At the DD-r2SCAN level, interstitial N in 3C-SiC (space group F-43m) (net spin 1 μB at charge +2 and 0 μB at charge +1) (remark: the spin is unsure; a lower electronic state was found) shows a configuration-coordinate difference ΔQ between the q = +2 and q = +1 equilibrium geometries of 0.93 amu^½ Å and a maximum atomic displacement between charge states +2 and +1 of 0.09 Å. At the HSE06 level, interstitial O near the interface of amorphous Al2O3 on amorphous InGaZnO4 (6.0 Å into the amorphous InGaZnO4 from interface 2, bonded to 2 O at charge +2, bonded to 1 Ga + 3 In + 1 Zn at charge -2) (remark: one site in one model; the glass itself may hold the carrier; includes a wider rearrangement of the stack; the defect moves or rebonds away from this site; not converged with the cell's size; this method missed its lab check; includes rebonding) shows a configuration-coordinate difference ΔQ between the 0 and -2 charge states of 26.5 amu^½ Å. At the HISS level, a Fe-on-Zr substitution (Fe_Zr) in monoclinic ZrO2 (space group P21/c) (total magnetic moment 4 μB for q = 0 and 5 μB for q = -1) (remark: the spin is unsure) shows a configuration-coordinate difference ΔQ between the q = 0 and q = -1 equilibrium geometries of 2.34 amu^½ Å and a maximum atomic displacement between charge states 0 and -1 of 0.23 Å. According to HISS, Zn on Hf's site in HfSiO4 (space group I41/amd) (net spin 1 μB at charge +1 and 0 μB at charge 0) (remark: the same atoms are lower as another defect) has a configuration-coordinate difference ΔQ between the q = +1 and q = 0 equilibrium geometries of 3.47 amu^½ Å and a maximum atomic displacement between charge states +1 and 0 of 0.24 Å. According to HISS, a S-on-O substitution next to a Zr-on-Si substitution (S_O–Zr_Si) in α-quartz SiO2 (space group P3221) (total magnetic moment 0 μB for q = 0 and 1 μB for q = -1) has a configuration-coordinate difference ΔQ between the q = 0 and q = -1 equilibrium geometries of 4.45 amu^½ Å and a maximum atomic displacement between charge states 0 and -1 of 0.39 Å. At the HSE06 level, an Al-site vacancy (V_Al) in rhombohedral AlLaO3 (total magnetic moment 1 μB for q = -2 and 0 μB for q = -3) (remark: one charge is never the lowest (negative U)) shows a configuration-coordinate difference ΔQ between the q = -2 and q = -3 equilibrium geometries of 3.47 amu^½ Å and a maximum atomic displacement between charge states -2 and -3 of 0.22 Å. At the HSE06 level, substitutional In next to the Ni interstitial (In_Si–Ni_i) in Si-I (total magnetization (μB): 1 for q = 0, 0 for q = -1, metastable minimum for q = -1) shows a configuration-coordinate difference ΔQ between the q = 0 and q = -1 equilibrium geometries of 1.46 amu^½ Å and a maximum atomic displacement between charge states 0 and -1 of 0.15 Å. At the r²SCAN level, a C-on-O substitution (C_O) in o-HfO2 (space group Pca21) (O site with Hf coordination number 4 and average bond distance 2.18 Å, supercell moment 0 μB for charge +2, 1 μB for charge +1, metastable atomic arrangement for charge +1) (remark: it has rearranged away from the named sites) shows a configuration-coordinate difference ΔQ between the q = +2 and q = +1 equilibrium geometries of 3.38 amu^½ Å and a maximum atomic displacement between charge states +2 and +1 of 0.16 Å. According to HSE06, an As-on-O substitution (As_O) in alpha-Al2O3 (total magnetic moment 1 μB for q = 0 and 0 μB for q = -1) has a configuration-coordinate difference ΔQ between the q = 0 and q = -1 equilibrium geometries of 1.28 amu^½ Å and a maximum atomic displacement between charge states 0 and -1 of 0.12 Å. According to r²SCAN, a Li-on-Ga substitution next to a Sc-on-Ga substitution (Li_Ga–Sc_Ga) in wurtzite GaN (total magnetic moment 2 μB for q = 0 and 1 μB for q = -1) (remark: the spin is unsure) has a configuration-coordinate difference ΔQ between the q = 0 and q = -1 equilibrium geometries of 1.04 amu^½ Å and a maximum atomic displacement between charge states 0 and -1 of 0.11 Å. At the DD-r2SCAN level, an O-site vacancy next to an O-site vacancy (V_O–V_O) in ZrHfO4 (space group Pc) (Hf2Zr2-coordinated O site (⟨d⟩ 2.19 Å) and Hf2Zr2-coordinated O site (⟨d⟩ 2.19 Å), net magnetization 0 μB at charge 0, 1 μB at charge -1, charge 0 in a metastable form) (remark: one charge is never the lowest (negative U)) shows a configuration-coordinate difference ΔQ between the q = 0 and q = -1 equilibrium geometries of 2.00 amu^½ Å and a maximum atomic displacement between charge states 0 and -1 of 0.12 Å. According to r²SCAN, a Si-site vacancy next to the H interstitial (V_Si–H_i) in beta-Si3N4 (space group P63/m) (total magnetization (μB): 0 for q = +1, 1 for q = 0, metastable minimum for q = 0) (remark: the same atoms are lower as another defect; the spin is unsure) has a configuration-coordinate difference ΔQ between the q = +1 and q = 0 equilibrium geometries of 1.60 amu^½ Å and a maximum atomic displacement between charge states +1 and 0 of 0.32 Å.